Computed values

crystal; symmetry; system; method; remark; result
strontium pyroborate (Sr2B2O5); P21/c, #14; -; r2SCAN; -; "u_rms(O) along a at 298 K 0.116 angstrom; root-mean-square displacement of oxygen atoms along b at 298 K 0.090 angstrom; 298 K rms displacement ⟨u_c²⟩^(1/2) of oxygen atoms 0.104 angstrom"
Li2GeVO5; P4/nmm, #129; -; r²SCAN+U; without LO-TO splitting; highest optical phonon frequency at Γ 929 cm^-1
niobium oxyphosphate (NbO(PO4)); Pna21, #33; -; r2SCAN; -; "n (E ∥ a) 1.914; refractive index for polarisation parallel to the b-axis 1.948; nc 2.023"
SnF4; I4/mmm; -; r²SCAN+rVV10; -; "percent change in lattice parameter a per 1% change in volume 0.13; percentage change in lattice constant c for a volume change of 1% 0.73"
aluminum vanadate (AlVO4); I-4, #82; -; r2SCAN; -; "high-frequency edge of the phonon DOS 1076 cm^-1; maximum longitudinal phonon frequency at the Gamma point 1075 cm^-1; average phonon frequency 448 cm^-1; equivalent Debye temperature for the first phonon frequency moment 860 K; largest phonon DOS gap 314 cm^-1; vibrational zero-point energy 83.4 meV/atom"
BaPdF4; I4/mcm; -; r2SCAN; -; "centroid of the Ba-projected phonon DOS 103 cm^-1; centroid of the Pd-projected phonon DOS 184 cm^-1; centroid of the F-projected phonon DOS 272 cm^-1"
barium tungstate (BaWO4); Cmcm, #63; negative charge carriers (e⁻); r²SCAN+SOC; -; "Seebeck coefficient α for a doping density of 1e+18/cm³ at 600 K -587 μV/K; Seebeck coefficient α for a doping density of 1e+19/cm³ at 600 K -392 μV/K; Seebeck coefficient α for a doping density of 1e+20/cm³ at 600 K -216 μV/K; Seebeck coefficient α for a doping density of 1e+21/cm³ at 600 K -110 μV/K"
Ag2CdZn3Ga2S8; P1, #1; -; r2SCAN; -; "hole polaron coupling constant α 1.2; dimensionless Fröhlich coupling strength for conduction electrons 0.50"
Ca4MgSi2N6; Fddd, #70; -; r2SCAN; -; "frequency of the strongest Raman-active phonon 725 cm^-1; percent area of the most intense Raman band 19; Raman efficiency dS/dΩ of the most intense line 75 ×10⁻⁹ per cm per sr; sum of the scattering efficiencies of all Raman lines 390 ×10⁻⁹ per cm per sr; mean ε∞ 4.69"
cubic cesium tin bromide; Pm-3m, #221; hole transport; HSE06+SOC; -; maximum S²σ/τ at 900 K for abs(S) ≥ 100 μV/K 4.6 ×10¹⁰ W/(m K² s)
Sr2Ir3O8; C2/m; -; PBEsol+U; -; "high-frequency dielectric constant ε∞ 10.2; ionic dielectric constant ε_ion 4.57; optical refractive index 3.20; birefringence 1.628; below-bandgap Fresnel reflectance 0.274; αe 32.4 Å³ per formula unit"
AlMoO(PO4)2; P4/ncc, #130; -; r²SCAN+U; -; "P–O nearest-neighbor distance 1.52 angstrom; Mo–O nearest-neighbor distance 1.67 angstrom; Al–O nearest-neighbor distance 1.73 angstrom"